DFT results

Task: estimate the G₀W₀@r2SCAN (with r2SCAN's spin-orbit coupling added) result for ZnB2Se4 [I-4].
Answer: computed G0W0+SOC direct band gap 3.53 eV and computed difference between the direct and fundamental band gaps (G0W0+SOC) 0.06 eV

Q: What does r2SCAN+rVV10 give for NiW2Se4Cl2 [P-3m1] (remark: the magnetic order is undecided)?
A: The magnetic moment is 0.22 μB/atom.